Calculated properties

cubic Y2O3 [Ia-3], pair made of substitutional F on the O site and interstitial H, charge -1, spin 1/2, about C1 symmetry, nucleus: Y with 6 O at 2.24 to 2.38 Å, 3.66 Å from the atom with the most spin by r2SCAN on HSE06 geometries (remark: hardly checked against measurements for such a metal; the orbital term is left out, and may be large; the isotropic part lacks core polarization) => isotropic part of the ⁸⁹Y hyperfine tensor -20.7 MHz, ⁸⁹Y dipolar hyperfine coupling constant T (A∥ = A_iso + 2T) -3.26 MHz
α-Al2O3, pair made of substitutional F on the O site and substitutional Y on the Al site, charge 0, spin 1/2, about C1 symmetry, nucleus: Y with 6 O at 2.08 to 2.97 Å and 1 F at 2.12 Å, part of the defect and with the most spin by PBEsol on HSE06 geometries (remark: hardly checked against measurements for such a metal; this charge is never the stable one; the orbital term is left out, and may be large; the isotropic part lacks core polarization) => isotropic part of the ⁸⁹Y hyperfine tensor -53.0 MHz, ⁸⁹Y dipolar hyperfine coupling constant T (A∥ = A_iso + 2T) -6.59 MHz
HfZrO4 [Pc], Sr on Hf's site next to Y on Hf's site, polar orthorhombic phase, Hf and Zr in alternate (001) planes, charge 0, spin 1/2, about C1 symmetry, nucleus: Y with 8 O at 2.11 to 2.53 Å, part of the defect, 4.35 Å from the atom with the most spin by HSE06 hybrid DFT (remark: a lower, rearranged state exists; the isotropic part lacks core polarization) => isotropic part of the ⁸⁹Y hyperfine tensor -0.43 MHz, ⁸⁹Y dipolar hyperfine coupling constant T (A∥ = A_iso + 2T) -0.30 MHz
m-ZrO2, pair made of substitutional Y on the Zr site and interstitial H, charge -1, spin 1/2, about C1 symmetry, nucleus: Y with 7 O at 2.16 to 2.36 Å, part of the defect, 4.25 Å from the atom with the most spin by r2SCAN on HSE06 geometries (remark: hardly checked against measurements for such a metal; this charge is never the stable one; the isotropic part lacks core polarization) => isotropic part of the ⁸⁹Y hyperfine tensor -0.02 MHz, ⁸⁹Y dipolar hyperfine coupling constant T (A∥ = A_iso + 2T) -0.04 MHz
hafnium oxide HfO2 [Pca21], pair made of substitutional Sr on the Hf site and substitutional Y on the Hf site, charge 0, spin 1/2, about C1 symmetry, nucleus: Y with 8 O at 2.10 to 2.53 Å, part of the defect, 4.34 Å from the atom with the most spin by PBEsol on HSE06 geometries (remark: a lower, rearranged state exists; the electron may be partly the host's own; the isotropic part lacks core polarization) => isotropic part of the ⁸⁹Y hyperfine tensor 0.30 MHz, ⁸⁹Y dipolar hyperfine coupling constant T (A∥ = A_iso + 2T) -0.59 MHz
aluminum nitride AlN, pair made of substitutional Ti on the Al site and substitutional Y on the Al site, charge 0, spin 1/2, about Cs symmetry, nucleus: Y with 5 N at 2.16 to 2.90 Å, part of the defect, 3.14 Å from the atom with the most spin by r2SCAN on HSE06 geometries (remark: hardly checked against measurements for such a metal; the isotropic part lacks core polarization) => isotropic part of the ⁸⁹Y hyperfine tensor 2.77 MHz, ⁸⁹Y dipolar hyperfine coupling constant T (A∥ = A_iso + 2T) -0.93 MHz
zinc blende Si0.5Ge0.5, substitutional Y on the Si site, an ordered alloy, charge 0, spin 1/2, about Cs symmetry, nucleus: Y with 4 Ge at 2.73 to 2.82 Å and 1 Si at 3.33 Å, part of the defect, 2.82 Å from the atom with the most spin by DD-PBE0 on HSE06 geometries (remark: sensitive to the k-mesh; rough, as it's sensitive to the k-mesh; the isotropic part lacks core polarization) => isotropic part of the ⁸⁹Y hyperfine tensor -1.75 MHz, ⁸⁹Y dipolar hyperfine coupling constant T (A∥ = A_iso + 2T) -4.57 MHz
Ge, substitutional Y dopant, at the measured lattice, charge 0, spin 1/2, about C3v symmetry, nucleus: Y with 10 Ge at 2.69 to 3.58 Å, part of the defect, 3.58 Å from the atom with the most spin by HSE06 hybrid DFT (remark: this charge is never the stable one; probably depends on the cell's size; sensitive to the k-mesh; the isotropic part lacks core polarization) => isotropic part of the ⁸⁹Y hyperfine tensor -50.6 MHz, ⁸⁹Y dipolar hyperfine coupling constant T (A∥ = A_iso + 2T) -1.25 MHz